Computed values

* TiTa2 in #164: PBE calculated bandgap 0.00 eV